{"compound": "methylated a-SiO2 representing SiOCH, with surface densities of 2.8 nm⁻² for Si-CH3 and 1.4 nm⁻² for OH", "system": "bis(1-dimethylamino-2-propoxo)copper adsorbed on a full inhibitor layer of (dimethylamino)trimethylsilane (bound by SiMe3(NMe2) + H* → SiC3H9* + C2H7N; 0.7 per nm²), A = 1.45 nm² per cell", "method": "HSE06-D3(BJ)//r2SCAN+rVV10", "remark": "not checked against measurements; one patch of a glass that a learned potential made; the slab may have a lower form", "molecular adsorption energy (negative if bound) [eV]": -0.98}
{"compound": "amorphous HfO2 with 6.7 OH per nm²", "system": "reaction O-H* + Hf(OiPr)4 → O-Hf(OiPr)3* + iPrOH (Hf(OiPr)4 = tetraisopropoxohafnium) at a full inhibitor layer of bis(dimethylamino)dimethylsilane (bound by SiMe2(NMe2)2 + H* → SiC4H12N* + C2H7N; 1.7 per nm²), less one molecule per cell,, 1.19 nm² cell", "method": "ωB97M-V//r2SCAN+rVV10", "remark": "not checked against measurements; crowded by its periodic images; one patch of a glass that a learned potential made", "activation barrier (from the adsorbed state) [eV]": 0.36}
{"compound": "clean TiN(100) surface", "system": "reaction RuCpEt(CO)2 → Ru(C5H5)(CO)2* + Et* (RuCpEt(CO)2 = dicarbonyl(cyclopentadienyl)(ethyl)ruthenium) at a full inhibitor layer of acetylacetone (enol) (bound by Hacac → C5H7O2* + ½ H2; 3.4 per nm²), less one molecule per cell,, A = 1.78 nm² per cell", "method": "r2SCAN+rVV10", "remark": "not checked against measurements", "reaction energy (from the separated reactants to the adsorbed products) [eV]": -1.11}
{"compound": "model of the native oxide film on cobalt, wurtzite CoO(0001) with bridging OH at a surface density of 5.7 nm⁻²", "system": "MoCl5 adsorbed on a full inhibitor layer of butylphosphonic acid (bound by BuPO3H2 → PC4H10O3* + H*; 2.8 per nm²), less one molecule per cell,, A = 1.40 nm² per cell", "method": "transition-state theory on optB88-vdW//r2SCAN+rVV10", "remark": "not checked against measurements; its electronic state is in doubt; this method nearly closes the oxide's gap; with estimated vibrations", "Arrhenius activation energy of molecular desorption (400 °C) [eV]": 1.94, "log10 of the rate constant of molecular desorption in s⁻¹ (250 °C)": -1.0, "log10 of the rate constant of molecular desorption in s⁻¹ (400 °C)": 3.1, "log10 of the rate constant of molecular desorption in s⁻¹ (550 °C)": 5.8}
{"compound": "clean Ru(0001)", "system": "reaction Ru(acac)3 → Ru(acac)2* + acac* (Ru(acac)3 = tris(acetylacetonato)ruthenium) at a full inhibitor layer of aniline (bound by aniline → C6H6N* + ½ H2; 1.9 per nm²), A = 1.57 nm² per cell", "method": "rev-vdW-DF2//r2SCAN+rVV10", "remark": "not checked against measurements; an unconfirmed saddle; its electronic state is in doubt", "transition-state energy (relative to the separated reactants) [eV]": 0.71, "activation barrier (from the adsorbed state) [eV]": 1.60, "shift of the transition-state energy by the inhibitor (inhibited less uninhibited surface, each at its best site) [eV]": 3.84}
{"compound": "amorphous Si3N4 with 4.3 NH2 and 4.3 NH per nm²", "system": "reaction N-H* + HfCl4 → N-HfCl3* + HCl at a full inhibitor layer of octylphosphonic acid (bound by OctPO3H2 + NH2* → PC8H18O3* + NH3; 4.3 per nm²), 1.16 nm² cell, gas at 10 Pa", "method": "transition-state theory on HSE06-D3(BJ)//r2SCAN+rVV10", "remark": "not checked against measurements; from a constrained structure, not a true saddle; its edge-sharing tetrahedra may be unusually reactive; one patch of a glass that a learned potential made; the final products' energy is unknown; the slab has a lower form; with estimated vibrations", "log10 of the net rate per site in s⁻¹, ignoring competing reactions (150 °C)": -39.3, "log10 of the net rate per site in s⁻¹, ignoring competing reactions (250 °C)": -32.1, "log10 of the net rate per site in s⁻¹, ignoring competing reactions (350 °C)": -27.2}
{"compound": "pristine TiN(100) against an amorphous SiO2 surface carrying 4.1 OH groups per nm²", "system": "initial uptake of bis(1-dimethylamino-2-propoxo)copper with no inhibitor, precursor gas at 10 Pa", "method": "transition-state theory on r2SCAN+rVV10 (no better than guessing on published processes)", "remark": "this method missed its lab check on sticking probabilities; first steps on ideal surfaces, not a film's selectivity; one patch of a glass that a learned potential made; the slab has a lower form; this approach missed its lab check on selectivity; uptake on TiN(100) may be too high", "log10 of the uptake rate on TiN(100) over that on SiO2 (150 °C)": 0.0, "log10 of the uptake rate on TiN(100) over that on SiO2 (250 °C)": 0.0, "log10 of the uptake rate on TiN(100) over that on SiO2 (350 °C)": 0.0}
{"compound": "Si(100)-(2×1) with one Si–OH and one Si–H per dimer and all Si–OH sites along the same edge of the row", "system": "reaction Ru(dmbd)(CO)3 → Ru(dmbd)(CO)2* + CO (Ru(dmbd)(CO)3 = tricarbonyl(2,3-dimethylbutadiene)ruthenium), A = 1.18 nm² per cell", "method": "optB88-vdW//r2SCAN+rVV10", "remark": "r2SCAN+rVV10 missed its lab check on barriers", "activation barrier (from the adsorbed state) [eV]": 1.67, "transition-state energy (relative to the separated reactants) [eV]": 0.83}
{"compound": "H-terminated Si0.5Ge0.5(100)-(2×1) (one H per dimer atom)", "system": "reaction MoOCl4 → MoCl4* + O*, 1.22 nm² supercell, gas pressure 10 Pa", "method": "transition-state theory on r2SCAN+rVV10", "remark": "this method missed its lab check on sticking probabilities; a higher saddle may lie on the way; an electron probably moves on adsorption; one random arrangement of the alloy; other bonds change too; the product can fall back, so it assumes a further step that takes 1 s; with estimated vibrations", "log10 of the net rate per site in s⁻¹, ignoring competing reactions (150 °C)": -0.5, "log10 of the net rate per site in s⁻¹, ignoring competing reactions (250 °C)": -0.3, "log10 of the net rate per site in s⁻¹, ignoring competing reactions (350 °C)": -0.4, "log10 of the net rate per site in s⁻¹, ignoring competing reactions (450 °C)": -1.8}
{"compound": "clean Mo(110)", "system": "reaction Mo(MeCp)(CO)2(NO) → O* + C8H7MoNO2* (Mo(MeCp)(CO)2(NO) = dicarbonyl(methylcyclopentadienyl)(nitrosyl)molybdenum) at a full inhibitor layer of aniline (bound by aniline → C6H6N* + ½ H2; 2.6 per nm²), less one molecule per cell,, 1.54 nm² supercell, gas pressure 10 Pa", "method": "transition-state theory on r2SCAN+rVV10", "remark": "not checked against measurements; with estimated vibrations", "log10 of the net rate per site in s⁻¹, ignoring competing reactions (150 °C)": 4.2, "log10 of the net rate per site in s⁻¹, ignoring competing reactions (250 °C)": 4.2, "log10 of the net rate per site in s⁻¹, ignoring competing reactions (350 °C)": 4.1}
{"compound": "bare W(110)", "system": "reaction [C4H9S]* + MoOCl4 → Cl* + [C4H9S]MoOCl3* at a full inhibitor layer of butanethiol (bound by BuSH → C4H9S* + ½ H2; 6.1 per nm²), 1.48 nm² cell, gas at 10 Pa", "method": "transition-state theory on optB88-vdW//r2SCAN+rVV10", "remark": "not checked against measurements; each molecule is taken to wait as the bound ion; from a constrained structure, not a true saddle; the adsorbed precursor is ionized, so this holds only at about one per cell; the product can fall back, so it assumes a further step that takes 1 s; the top may be a constrained point on the way into the layer; with estimated vibrations", "log10 of the net rate per site in s⁻¹, ignoring competing reactions (250 °C)": -18.2, "log10 of the net rate per site in s⁻¹, ignoring competing reactions (400 °C)": -14.3, "log10 of the net rate per site in s⁻¹, ignoring competing reactions (550 °C)": -14.1}
{"compound": "a-Al2O3 with an OH site density of 7.2 sites/nm²", "system": "MoOF4 adsorbed on a full inhibitor layer of acetylacetone (enol) (bound by Hacac + OH* → C5H7O2* + H2O; 3.6 per nm²), less one molecule per cell,, A = 1.11 nm² per cell", "method": "transition-state theory on HSE06-D3(BJ)//r2SCAN+rVV10", "remark": "not checked against measurements; one patch of a glass that a learned potential made; the slab has a lower form; with estimated vibrations", "log10 of the rate constant of molecular desorption in s⁻¹ (250 °C)": 7.1, "log10 of the rate constant of molecular desorption in s⁻¹ (400 °C)": 9.5, "log10 of the rate constant of molecular desorption in s⁻¹ (550 °C)": 11.0}
{"compound": "clean Cu(111)", "system": "triisobutylaluminium adsorbed, A = 1.48 nm² per cell", "method": "transition-state theory on r2SCAN+rVV10", "Arrhenius activation energy of molecular desorption (250 °C) [eV]": 1.86, "log10 of the prefactor of molecular desorption in s⁻¹ (250 °C)": 18.6, "log10 of the rate constant of molecular desorption in s⁻¹ (150 °C)": -3.7, "log10 of the rate constant of molecular desorption in s⁻¹ (250 °C)": 0.6, "log10 of the rate constant of molecular desorption in s⁻¹ (350 °C)": 3.5, "log10 of the rate constant of molecular desorption in s⁻¹ (450 °C)": 5.5}
{"compound": "amorphous MoO3 with 4.1 OH per nm² (a model of molybdenum's native oxide), carrying the product of Ru(cymene)(chd) → Ru(cymene)* + chd", "system": "reaction Ru(cymene)* + H2 → Ru(H2)* + cymene, A = 1.46 nm² per cell", "method": "optB88-vdW//r2SCAN+rVV10", "remark": "not checked against measurements; a lower path may exist; from a constrained structure, not a true saddle; one patch of a glass that a learned potential made; the precursor's own reaction is doubtful", "transition-state energy (relative to the separated reactants) [eV]": 0.88}
{"compound": "amorphous Ta2O5 with 4.7 OH per nm², carrying the product of O-H* + Ru(acac)3 → O-Ru(acac)2* + Hacac", "system": "reaction Ru(acac)2* + H2 → RuH(acac)* + Hacac, A = 1.27 nm² per cell", "method": "r2SCAN+rVV10", "remark": "not checked against measurements; a higher saddle may lie on the way; an unconfirmed saddle; one patch of a glass that a learned potential made; the slab has a lower form", "activation barrier (from the adsorbed state) [eV]": 1.42}